Simulation summary

r²SCAN run on Pd at the coincidence interface of Rh(111) with β-Si3N4(0001), one solute atom per 1.56 nm², matched at 25:3 surface cells, rotated by 30°, Si3N4 strained by 2% and 2% (remark: not checked against measurements; an idealized interface, with no sites tried inside the Si3N4; the host has moments that may be an artifact; the fracture surfaces are metastable; includes a transfer of charge that parted faces wouldn't have) finished: E_seg^FS, solute from a bulk substitutional site in Rh to the Si3N4 fracture surface (negative = binding) = -0.07 eV
r²SCAN+rVV10 on rev-vdW-DF2 geometries run on bare Cu(110), ordered monolayer of the carboxylic acid C11H5F17O2 (R-COOH → RCOO* + ½ H2, R = 1H,1H,2H,2H-perfluorodecyl), 3.19 molecules per nm², 2 per cell (remark: not checked against measurements) finished: surface work function prior to functionalisation = 4.56 eV
HSE06 on r²SCAN geometries run on SiC (P63mc), interstitial Li at the threading edge (a-type) dislocation, 4H polytype, Burgers vector 1/3⟨11-20⟩, line along [0001], glide plane (1-100), lowest core structure found, one defect per 10.1 Å of line (remark: the same calculation in r2SCAN missed its lab check in Si; the clean core has a lower form, which was corrected for; may not be converged with the cell's size; a better reconstructed core would probably bind less) finished: Eb to the dislocation (Eb > 0 attractive), EF at midgap, q_core = -1, q_bulk = +1 = 2.67 eV, binding energy to the dislocation in charge state +1 (positive = attractive) = 2.30 eV
HSE06 on r²SCAN geometries run on Si3Ge (P-4m2) with S on 6.25% of the Ge sites (7.5×10²⁰ cm⁻³), ordered alloy, periodic array of neutral dopants, at the undoped r2SCAN lattice, no spin-orbit coupling (remark: not checked against measurements; its carriers are neither clearly free nor bound) finished: doping-induced valence band edge shift (aligned at the host cores) = -0.104 eV, fraction of spectral weight preserved at the valence band edge = 96 %, S-projected weight of the valence-band edge = 1.6 %
r²SCAN with semicore states run on amorphous In-Ga oxide (In:Ga = 2:1), O atom (bonded to 4 In at 2.11 to 2.26 Å), defect-free, quenched sample 8 (remark: such values missed their lab check; a learned potential made the glass) finished: ¹⁷O NMR quadrupolar coupling parameter C_Q = -2.43 MHz
r²SCAN run on amorphous Ga-Zn-O with Ga:Zn = 1:2, Zn atom (bonded to 4 O; 2.47 Å from the defect) at interstitial H (charge +1; as a hydroxyl; nearest metals Zn at 2.4 Å, Zn at 2.5 Å, Zn at 2.6 Å, Zn at 3.2 Å and Zn at 3.2 Å) (remark: such values missed their lab check; a learned potential made the glass) finished: C_Q(⁶⁷Zn) = -10.9 MHz, ηQ = 0.76
rev-vdW-DF2 run on the reaction MoCp2Cl2* → MoCpCl2* + (Cp)* on Mo(110) precovered with 6.8 Cl per nm², 1.75 nm² cell (remark: this method missed its lab check on clean surfaces' barriers; an adsorbed state may be short-lived; the path may rise further; only an estimate, as no saddle converged) finished: reaction barrier measured from the adsorbed reactant = 1.30 eV
RPBE-D3//r²SCAN+rVV10 run on PH3 adsorbed on bare Si(111), with adatoms and rest atoms (2×2), intact molecule, surface coverage 0.65 nm^-2 (remark: the same calculation in r2SCAN+rVV10 missed its lab check; the gap nearly closes, so it's sensitive to the cell and method) finished: adsorption energy, negative when adsorption is favourable = -0.41 eV
harmonic transition-state theory on RPBE//rev-vdW-DF2 run on conversion of adsorbed Rh(acac)(CO)2 into Rh(CH3C(O)CHC(CH2)O)(CO)2* and H* on Rh(211) pre-covered with 7.9 O atoms nm⁻², 1.78 nm² cell, acac: acetylacetonate (remark: the surface itself rearranges; the layer rearranges into a higher form than its reference, and a lower one may exist; may be too fast, as any rise to the separated fragments isn't counted; the reactant is unbound in this method, so this means little) finished: log10(kf/s⁻¹) at 200 °C = -4.7, log10(kf/s⁻¹) at 300 °C = -1.8, log10(kf/s⁻¹) at 400 °C = 0.2
PBEsol on HSE06 geometries run on cubic Mg1 O1 (Fm-3m), substitutional Nb impurity at the Mg site, charge +2, spin 1/2, about D4h symmetry, nucleus: Mg with 6 O at 2.05 to 2.15 Å, 3.04 Å from the atom with the most spin, mean of 4 alike (remark: the isotropic part lacks core polarization) finished: A_iso(²⁵Mg) = -1.73 MHz, axial component b of the ²⁵Mg hyperfine tensor (A∥ = A_iso + 2b) = -0.17 MHz
r²SCAN+rVV10 run on W_6 cluster on an h-BN monolayer, most stable three-dimensional or standing geometry (remark: the program warned about an electronic state) finished: cluster charge by Bader (QTAIM) partitioning = 0.80 e, Σm_Hirshfeld over the cluster atoms (spin only) = 1.8 μB, binding energy of the cluster to the surface, relative to the free cluster in the same frozen geometry (positive if bound) = 2.66 eV
r²SCAN with a full core hole run on amorphous InGaZnO_x (In/Ga/Zn molar ratio 2/1/3), O atom (neighbours Ga at 1.85 Å (which has 4 O), Zn at 1.87 Å (4 O), In at 2.21 Å (5 O)), non-defective cell, melt-quench realization 1, spectrum broadened by 1 eV, photon energies calibrated using the experimental ZnO peak (remark: such values missed their lab check; a learned potential made the glass) finished: O K-edge absorption onset at a cross section of 0.25 Mb = 531.71 eV, centroid energy of the O K-edge absorption spectrum between 528 and 548 eV = 538.64 eV, 1st peak energy in O K-XANES (of 2 peaks) = 533.4 eV, O K-edge absorption peak energy (2nd of 2 peaks) = 537.3 eV
LC-ωPBE-D3(BJ)/SMD//B3LYP-D4 run on the aqueous cleavage of the Si-N bond of SiF3-NHSiH3 (a cluster model of silicon nitride) by F⁻, 4 further explicit waters, etchant at 1 mol/L, associative path (remark: this method missed its lab check) finished: reactant-complex free energy at 25 °C, referenced to the free reactants = 18.1 kJ mol⁻¹, Gibbs free energy of the first transition state (Si-F bond formation) relative to the separated reactants at 25 °C = 23.9 kJ mol⁻¹, Gibbs energy change from the separated reactants to the first intermediate (adduct) at 25 °C = -30.3 kJ mol⁻¹, Gibbs energy of the Si–O bond-forming transition state (TS2) at 25 °C measured from the reactants at infinite separation = 5.2 kJ mol⁻¹, G_rel of intermediate 2 (adduct, 25 °C, reference: reactants at infinite separation) = -2.2 kJ mol⁻¹, Gibbs energy ΔG of transition state 3 (involving 2 hydrogen transfers) at 25 °C referenced to the reactants at infinite separation = 8.9 kJ mol⁻¹
RPBE//rev-vdW-DF2 run on reaction [CH3][N]1[Si]2[N]([CH3])[C]12[CH3]* → cyclo[C(CH3)(NCH3)N(CH3)Si]* on Ni/Si-terminated NiSi(010) (axes b < a < c) (remark: further bonds break past the saddle; the top lies below the separated reactants or products) finished: reaction barrier measured from the adsorbed reactant = 0.35 eV
r²SCAN ΔSCF on r²SCAN+rVV10 geometries run on bare wurtzite ZnO(10-10), surface O atom (bonded to 3 Zn, and to Sn of the adsorbate; 0.2 Å above the adsorbate-free surface's top heavy atom) beside the adsorbed product of the step Sn(NMe2)4 → Sn(NMe2)3* + NMe2*, coverage 0.75 per nm² (remark: its lab check passed, but had no case like this; the product may have lower forms) finished: O 1s core-level binding energy (CLBE, from the surface's pre-adsorption vacuum level, aligned to one measured peak) = 535.68 eV, O 1s binding energy shift relative to the substrate peak = 0.21 eV, ΔBE_initial(O 1s) vs. substrate peak = 0.40 eV, core-hole screening contribution to the O 1s BE shift relative to the substrate signal = -0.19 eV
r²SCAN run on HfO2 (Pca21), N on O's site, charge +2, at a 3-fold site of O, C1 symmetry, local vibrational mode: the only one, mainly a stretch of O-N (remark: its lab check passed, but had no case like this) finished: harmonic ¹⁴N → ¹⁵N isotope shift for the defect N atom = -17.1 cm-1, Δω_harm (¹⁶O → ¹⁸O at an O site 1.41 Å from the defect N) = -23.8 cm-1
harmonic transition-state theory on RPBE//rev-vdW-DF2 run on reaction Cu(hfac)(vtms)* → Cu(vtms)* + hfac* on Al-terminated θ-CuAl2(001) precovered with 13.7 H per nm², 1.83 nm² cell, hfac: hexafluoroacetylacetonate, vtms: vinyltrimethylsilane, SiC5H12 (remark: the surface itself rearranges; the layer rearranges into a higher form than its reference, and a lower one may exist; it may split as it lands; may include a further rebuilding of the surface; may be too fast, as any rise to the separated fragments isn't counted) finished: log10(kf/s⁻¹) at 200 °C = 12.9, log10(kf/s⁻¹) at 300 °C = 12.9, log10(kf/s⁻¹) at 400 °C = 12.9
HISS run on Hf1 O4 Zr1 (Pc), interstitial N, net spin moment: 1 μB for charge 0, 0 μB for charge -1 (remark: one vibration describes it poorly; the host also self-traps holes; such values missed their lab check) finished: free-to-bound emission linewidth at 0 K (hole capture in charge state -1) = 0.57 eV
r²SCAN run on ordinary O atom close to the interface between Si4O5N2 and the underlying Si(001), 0.2 Å into the Si from interface 1, total charge +1, reaction: H in a bond of the channel → H on the interface's O (remark: one path at one site in one model; an end point may not be fully relaxed; more than one step, with one saddle converged; the reactants have a lower arrangement; not checked against measurements) finished: activation barrier in the forward direction = 0.88 eV
r²SCAN run on beta-Ga2O3 (C2/m), Zr on Ga's site next to a vacancy of O, on the Ga site with 6 O neighbours at a mean 2.00 Å and the O site with 4 Ga neighbours at a mean 2.01 Å, net spin 1 μB at charge +2 and 0 μB at charge +1, in a metastable form at charge +2 and +1 (remark: one charge is never the lowest (negative U); the pair isn't bound at some charges; such values missed their lab check) finished: reorganization energy in charge state +2, from the optimized geometry of charge state +1 = 1.11 eV, SHR in charge state +2, from the geometry of charge state +1 = 39, effective mode energy in charge state +2, one-dimensional +2/+1 configuration coordinate = 23 meV, reorganization energy in charge state +1, from the optimized geometry of charge state +2 = 1.10 eV, SHR in charge state +1, from the geometry of charge state +2 = 34, effective mode energy in charge state +1, one-dimensional +2/+1 configuration coordinate = 26 meV
PBEsol on r²SCAN geometries run on hexagonal Pd2 Si1 (P-62m), vacancy-mediated Mn diffusion, Pd-site substitutional–vacancy pair, vacancy also on the Pd site (remark: not checked against measurements) finished: Eb(solute–vacancy), with Eb > 0 for attraction = 0.07 eV
HSE06 at r²SCAN's lattice run on bixbyite In2O3 (Ia-3), N-Zn pair (N_{O}–Zn_{In}), charge +3, C1 symmetry, local vibrational mode: the 2nd highest of 3, an asymmetric O-N-O stretch (remark: its lab check passed, but had no case like this) finished: harmonic frequency = 1077 cm-1
HSE run on amorphous indium gallium oxide (In:Ga = 1:5 in atomic ratio) with interstitial oxygen, at a site where it relaxes in charge state 0 to a peroxide ion, with O–Ga bonds of 2.00 and 2.09 Å on one O and 1.87 and 1.99 Å on the other (remark: a learned potential made the glass; not checked against measurements, and a related check on crystals missed; a single hole may be bound too weakly; one site in one model) finished: (−1/−2) double acceptor level below the conduction band = 1.94 eV, (−1/−2) double acceptor level above the valence band = 1.26 eV
HISS run on monoclinic ZrO2 (P21/c), N on O's site, on the O site with 3 Zr neighbours at a mean 2.09 Å, net spin 0 μB at charge +1 and 1 μB at charge 0 (remark: one charge is never the lowest (negative U); a lower electronic state was found; one vibration describes it poorly; the carrier changes its orbital on the way; the host also self-traps holes; from an extrapolated curve; such barriers missed their lab check, and real ones can be far lower) finished: activation barrier for capture of a hole at charge 0, Marcus model = 0.10 eV